## AlF3/α-AlF3(01-12) with one AlF3 unit added, ligand transfer F* + SiCl(CH3)3 → Cl* + SiF(CH3)3, which hands Cl to the added Al atom (originally bonded to 5 F), surface area of 1.92 nm² per cell
RPBE//r2SCAN+rVV10 results
remark: r2SCAN+rVV10 missed its lab check on barriers; the barrier may be largely the molecule's release from another site
activation barrier relative to the adsorbed state: 1.22 eV
ETS − E_separated reactants: 1.26 eV
activation energy of the reverse reaction, measured from the adsorbed products: 0.90 eV
effective activation energy Ea,eff (largest uphill climb from any state to a later one, desorption included): 1.26 eV

## gaseous WCl2Br3⁻, triplet, anion of: tribromodichlorotungsten
ωB97M-V//ωB97X-D3(BJ) results
remark: the singlet is spin-contaminated, so the true gap is probably about twice this
Eel(S = 0) − Eel(S = 1): 0.34 eV

## zinc-blende ZnSe [F-43m, cubic], Ta_i center
DD-RSH-CAM results
dNN(Ta–Se) at q = +3: 2.68 Å
dNN(Ta–Zn) at q = +2: 2.74 Å
dNN(Ta–Zn) at q = +1: 2.54 Å

## amorphous Si3N4 surface with 4.3 NH2 nm⁻² and 4.3 NH nm⁻², tricarbonyl(2,3-dimethylbutadiene)ruthenium adsorbed on a full inhibitor layer of acetic acid (bound by AcOH + NH2* → C2H3O2* + NH3; 4.3 per nm²), less one molecule per cell,, A = 1.16 nm² per cell
transition-state theory on ωB97M-V//r2SCAN+rVV10 results
remark: not checked against measurements; one patch of a glass that a learned potential made; the slab has a lower form; with estimated vibrations
Arrhenius E_des for intact molecular desorption at 250 °C: 0.71 eV
log10 of the first-order rate constant for molecular desorption in s⁻¹ at 150 °C: 10.0
log10 of the first-order rate constant for molecular desorption in s⁻¹ at 250 °C: 11.6
log10 of the first-order rate constant for molecular desorption in s⁻¹ at 350 °C: 12.7

## Pt2CuAl [P4/mmm, tetragonal]
RPBE + Boltzmann transport with electron-phonon scattering results
remark: the same calculation in r2SCAN missed its lab check on Hall coefficients for a constant mean free path
low-field ordinary Hall constant at 295 K for a field applied along the a direction (positive if hole-like): 4.20 ×10⁻¹⁰ m³/C
low-field ordinary Hall coefficient RH at 295 K for B ∥ c: 11.3 ×10⁻¹⁰ m³/C
ordinary Hall coefficient R0 in the weak-field limit at 295 K, averaged over directions (negative for electron-like carriers): 6.57 ×10⁻¹⁰ m³/C
Hall mobility μH limited by electron-phonon scattering (T = 295 K, from orientationally averaged quantities): 52 cm² V⁻¹ s⁻¹

## SiMe3(OMe) adsorbed on amorphous SiO2 with 4.1 F per nm², coverage 0.69 per nm², intact
r2SCAN+rVV10 results
remark: not checked against measurements; one small patch, and a learned potential made the glass; the surface is metastable, as it has a lower form
E_ads (negative for stable adsorption): -0.68 eV

## dissociation of adsorbed CNH2 into CNH* and H* on Si-terminated CoSi2(111)
RPBE//rev-vdW-DF2 results
forward barrier Ea,fwd, referenced to the adsorbed reactant: 1.23 eV

## gas-phase SiFCl fragmenting into SiCl and atomic fluorine
PBE0-D3(BJ)//ωB97X-D3(BJ) results
remark: not checked against measurements
0 K bond dissociation energy: 6.13 eV

## Σ51 (117)[1-10] symmetric tilt grain boundary in CsCl-type RuAl
LDA + Landauer transport results
remark: the same calculation in r2SCAN missed its lab check on pure metals' clean boundaries; its magnetic state is unsure
RA: 0.591 fΩ m²
average electron reflection coefficient: 43.3 %
areal Landauer conductance: 0.7327 ×10¹⁵ S/m²

## HCN adsorbed on the Ru(0001) surface precovered with 5.9 × 10^14 N atoms/cm², in-plane cell area 1.02 nm²
r2SCAN+rVV10//rev-vdW-DF2 results
remark: the same calculation in rev-vdW-DF2 missed its lab check on clean surfaces
adsorption energy (negative values indicate binding): -1.38 eV
shift in adsorption energy vs. the clean surface (positive if weaker): 0.92 eV

## an isolated pair of neutral N and Lu atoms, lowest electronic state found, relative to the separate atoms
scalar-relativistic Hartree-Fock results
remark: not checked against measurements
interaction energy ΔE_int at 1.1 Å: 25.73 eV
interaction energy ΔE_int at 1.2 Å: 15.19 eV
interaction energy ΔE_int at 1.3 Å: 8.911 eV
interaction energy ΔE_int at 1.4 Å: 4.914 eV
interaction energy ΔE_int at 1.5 Å: 2.236 eV
interaction energy ΔE_int at 1.6 Å: 0.520 eV

## 1H-NbS2 monolayer, free-standing, with one top-side S point vacancy and one Hf atom
RPBE on rev-vdW-DF2 geometries results
remark: the same calculation in r2SCAN+rVV10 missed its lab check; a site away from the opening is lower
depth of the deepest binding site below the free-atom energy (positive if bound): 6.28 eV
energy at the most stable site relative to an adatom on the pristine sheet: 0.60 eV

## step in which adsorbed MoF6 and adsorbed Al react to give adsorbed MoF5 and adsorbed AlF on Mo(321)
harmonic transition-state theory on rev-vdW-DF2 results
remark: this method missed its lab check on barriers; only an estimate, as no saddle converged; a reactant or product has no intact minimum
log10 of the reverse reaction rate per site in s⁻¹ at unit coverages and 300 °C: -9.3

## a-InGaZnO4, Zn atom (neighbours O at 1.89, 1.91, 1.99 and 2.14 Å; nearest metal Zn at 2.83 Å; 2.48 Å from the defect) at an O vacancy (charge +2; the missing O was bonded to 1 In and 2 Zn; nearest metals In at 2.2 Å, Zn at 2.4 Å, Zn at 2.5 Å, Ga at 2.7 Å and Ga at 2.8 Å)
DFT (r2SCAN) results
remark: not checked against measurements; a learned potential made the glass; without the cell's charged background, about 0.2 eV higher per unit of positive charge; with the core hole its sign may differ
initial-state Zn 1s core-level shift (CLS) from the mean Zn binding energy in the defect-free film: 0.29 eV
change in the atom's initial-state Zn 1s binding energy on introducing the defect: 0.70 eV

## alpha-GaN, Rh_i center, total magnetic moment 0 μB for q = +3 and 1 μB for q = +2
hybrid DFT (HSE06) results
remark: such values missed their lab check
relaxation energy in charge state +3, from the equilibrium geometry of charge state +2: 0.82 eV
Huang–Rhys S of the final charge state +3 after a vertical transition at the geometry of charge state +2: 20
effective phonon frequency ħΩ for charge state +3 in the +3/+2 configuration coordinate diagram: 36 meV
relaxation energy in charge state +2, from the equilibrium geometry of charge state +3: 0.83 eV
Huang–Rhys S of the final charge state +2 after a vertical transition at the geometry of charge state +3: 21
effective phonon frequency ħΩ for charge state +2 in the +3/+2 configuration coordinate diagram: 35 meV

## the reaction SiCl3N(CH3)2* → SiCl2N(CH3)2* + Cl* on Ni/Si-terminated NiSi(111)
harmonic transition-state theory on RPBE//rev-vdW-DF2 results
remark: the saddle is mainly another motion than the bond's breaking
log10 of the reverse reaction rate per site in s⁻¹ at unit coverages and 300 °C: -6.0
log10 of the reactive sticking probability at 300 °C: -16.1